We ran DFT-r2SCAN on hexagonal CsVCl₃(112̄0) [P6₃/mmc] (t_film = 7.2 Å) (remark: not the ground state) and found that its CBM depth below vacuum is 1.95 eV.